Fe7CoCr4O16 (P-4m2) was studied in PBE+U, where its total magnetic moment per atom equals 0.61 μB per atom.
Within LAK, TiRhCoAl (Pmmm) is found to have a total magnetic moment per atom of 0.25 μB per atom.
Cu3Au-type PtNi3 was studied in GGA-PBEsol, where its total magnetic moment per atom equals 0.60 μB per atom. As measured, it has a saturation moment per atom of 0.415 μB (Cu3Au type, 0 K, ordered state).
Within LDA, Ba2ZnOsO6 (Fm-3m) (at 3 GPa) is found to have a total magnetic moment per atom of 0.16 μB per atom.
Within GGA-PBEsol, Co10Rh5Ni (Pm) is found to have a total magnetic moment per atom of 1.29 μB per atom.
Within GGA-PBE, RePtNiGa (F-43m) (remark: not the ground state) is found to have a total magnetic moment per atom of 0.25 μB per atom.
Co5Pd3 (Pm) was studied in r²SCAN, where its total magnetic moment per atom equals 1.29 μB per atom.
Within GGA-PBE, Bi2FeAlO6 (C2/m) (at 8 GPa) (remark: doubtful) is found to have a total magnetic moment per atom of 0.18 μB per atom.
FeNiB2 (I-4m2) was studied in SCAN, where its total magnetic moment per atom equals 0.34 μB per atom.
PtNi2 (C2/m) was studied in GGA-PBEsol, where its total magnetic moment per atom equals 0.60 μB per atom.
VPtSSe3 (P3m1) (+4.5% shear strain between [1-100] and [0001]) was studied in r2SCAN+D3(BJ)-ATM, where its total magnetic moment per atom equals 0.22 μB per atom.
lithium manganese(III) oxide (LiMnO2) (Pmmn) (+1% biaxial strain in the (010) plane) was studied in r²SCAN, where its total magnetic moment per atom equals 0.00 μB per atom.